| Compound | Space group | Functional | Remark | Result |
|---|---|---|---|---|
| FeSi-type ruthenium monosilicide | P213, no. 198 | SevenNet-l3i5 (machine-learned potential) | without LO-TO splitting | highest Γ-point phonon frequency 421 cm⁻¹ |
| ZrGeSiO6 | P2, no. 3 | DFT (PBEsol) | doubtful | directionally averaged hole effective mass (harmonic mean) 2.601 mₑ |